First-principles data

Cu₃AlPt₂TaTi [Pmm2] (ε_biax = -3% in the (001) plane) was studied in MACE-MPA-0 (machine-learned potential), where its average volume per atom equals 14.3 Å3/atom.
Within PBEsol, Ga₄InAlAu₂La₂ [Pmm2] is found to have a Debye temperature from elastic constants of 269.4 K.